{"compound": "Ti3Mn3SiAs2", "space_group": "P-62m", "system": "(11-21) surface, ending in 2 As over 2 Ti", "method": "r2SCAN meta-GGA", "work function [eV]": 4.31}
{"compound": "(10-10) Ti2PtAuAl2 surface", "space_group": "No. 187", "system": "top layer AuAl, then 2 Ti", "method": "r2SCAN meta-GGA", "work function [eV]": 4.95}
{"compound": "(0001) Y3Ir2PdSn3 surface", "space_group": "No. 189", "system": "top layer Y3Pd, then Ir2Sn3", "method": "r2SCAN meta-GGA", "work function [eV]": 2.94}
{"compound": "NiGaCr4Se8", "space_group": "F-43m", "system": "(100) surface, ending in half a plane of Ni over Cr2Se4", "method": "r2SCAN meta-GGA", "work function [eV]": 5.06}
{"compound": "(101) Y2FeAl4Ge2 surface", "space_group": "No. 139", "system": "top layer Al, then Ge", "method": "r2SCAN meta-GGA", "work function [eV]": 4.02}
{"compound": "(111) Li2AgSn surface", "space_group": "No. 216", "system": "top layer a half layer of Li, then Ag", "method": "r2SCAN meta-GGA", "work function [eV]": 3.43}
{"compound": "(0001) YAg2Zn3 surface", "space_group": "No. 191", "system": "top layer a half layer of Zn, then YAg2", "method": "r2SCAN meta-GGA", "work function [eV]": 3.64}
{"compound": "(0001) PuNi5 surface", "space_group": "No. 191", "system": "top layer PuNi2, then 3 Ni", "method": "r2SCAN meta-GGA", "work function [eV]": 4.02}
{"compound": "(110) CeIn3 surface", "space_group": "No. 221", "system": "top layer CeIn, then 2 In", "method": "r2SCAN meta-GGA", "work function [eV]": 3.01}
{"compound": "(0001) CsK2 surface", "space_group": "No. 194", "system": "top layer K, then Cs", "method": "r2SCAN meta-GGA", "work function [eV]": 2.04}
{"compound": "EuCo2Al9", "space_group": "P6/mmm", "system": "(11-20) surface, ending in 2 Al over EuCo2Al3", "method": "r2SCAN meta-GGA", "work function [eV]": 3.82}
{"compound": "(0001) Ti2AlN surface", "space_group": "No. 160", "system": "top layer Al, then Ti and N", "method": "r2SCAN meta-GGA", "work function [eV]": 4.03}
{"compound": "(100) Fe2CuGe2 surface", "space_group": "No. 51", "system": "top layer a half layer of FeCu, then FeGe2", "method": "r2SCAN meta-GGA", "work function [eV]": 4.14}
{"compound": "(001) Co4Ga3Ge surface", "space_group": "No. 123", "system": "top layer a half layer of Ge, then Co", "method": "r2SCAN meta-GGA", "work function [eV]": 4.58}
{"compound": "strontium hexaaluminate (SrAl12O19)", "system": "(10-13) slab, top layer a half layer of O, then SrAl, O, Al, 2 O, 2 Al (out of 3 Al) and Al2O2", "method": "r2SCAN meta-GGA", "work function [eV]": 4.68}
{"compound": "(110) CaNi4Sn2 surface", "space_group": "No. 140", "system": "top layer Sn, then 2 Ni", "method": "r2SCAN meta-GGA", "work function [eV]": 4.49}